{"compound": "gas-phase ion-pair formation e⁻ + HfCp2Cl → HfCpCl⁺ + Cp⁻ + e⁻", "method": "ωB97M-V//ωB97X-D3(BJ)", "remark": "not checked against measurements", "E_th (thermochemical, 0 K) [eV]": 9.30}
{"compound": "clean Mo(110) vs. a-Si3N4, σ(NH2) = 4.3 nm⁻², σ(NH) = 4.3 nm⁻²", "system": "initial uptake of MoCl5 after the inhibitor trimethylamine (100 Pa; a full layer wherever it stays), precursor pressure of 10 Pa", "method": "transition-state theory on r2SCAN+rVV10 (no better than guessing on published processes)", "remark": "this method missed its lab check on sticking probabilities; first steps on ideal surfaces, not a film's selectivity; one patch of a glass that a learned potential made; the slab has a lower form; this approach missed its lab check on selectivity; uptake on Mo(110) may be too high; uptake on Si3N4 may be too high", "log10 of the ratio of the uptake rate on Mo(110) to that on Si3N4 at 250 °C": 0.0, "log10 of the ratio of the uptake rate on Mo(110) to that on Si3N4 at 400 °C": 0.1, "log10 of the ratio of the uptake rate on Mo(110) to that on Si3N4 at 550 °C": 0.5}
{"compound": "InGaZnO4 in the amorphous state", "system": "12 O atoms (those within 4 Å of the defect) at an O vacancy (charge +2; the missing O was bonded to 2 In and 1 Zn; nearest metals Zn at 2.0 Å, In at 2.1 Å, In at 2.3 Å, Zn at 2.7 Å and Zn at 3.1 Å)", "method": "r²SCAN", "remark": "not checked against measurements; a learned potential made the glass; without the cell's charged background, about 0.2 eV higher per unit of positive charge", "average initial-state O 1s BE shift vs. the same atoms in the defect-free cell [eV]": 0.16}
{"compound": "gaseous IrF2(NH2)", "system": "name: amidodifluoroiridium", "method": "ωB97X-D3(BJ)", "center-to-ligand Ir-F separation [Å]": 1.847, "d(Ir–N) [Å]": 1.790, "F–Ir–F angle [°]": 128, "F–Ir–N angle [°]": 116}
{"compound": "SiO2 on Si(111)", "system": "Si atom (bonded to 1 O at 1.67 Å and 3 Si at 2.32 to 2.38 Å; 5.4 Å from the defect's centre; 0.8 Å into the Si from the interface) at interstitial H (charge +1; 1.2 Å into the amorphous SiO2 from the interface) in a stack", "method": "r2SCAN ΔSCF on HSE06 geometries", "remark": "atoms' shifts narrowly missed their lab check; one small model of the interface; a lower structure may be missing; the frozen core made Si's shifts 12% too large in test molecules", "Si 2p chemical shift relative to the same atom in the absence of the defect [eV]": 0.37}
{"compound": "free-standing (112) slab of tetragonal (P42/nmc) ZrO2 with 6 cation layers", "system": "pristine surface, fixed symmetry, indexed using lattice parameters 3.6, 3.6 and 5.2 Å", "method": "one-shot HSE06 on r2SCAN+rVV10 orbitals and geometries", "remark": "not checked against measurements", "relative energy of the parent bulk polymorph, referenced to bulk monoclinic P21/c [meV per cation]": 96.6}
{"compound": "bond scission of adsorbed CH2OH that gives CH2* and OH* on the Si-terminated (10-12) surface of NbSi2", "method": "r2SCAN+rVV10//rev-vdW-DF2", "remark": "not checked against measurements", "reaction energy at infinite separation of the adsorbed species [eV]": -1.60}
{"compound": "gaseous B(CH2tBu)Cl2⁻", "system": "doublet, anion of: dichloro(neopentyl)borane", "method": "ωB97X-D3(BJ)", "ZPE correction [eV]": 4.224}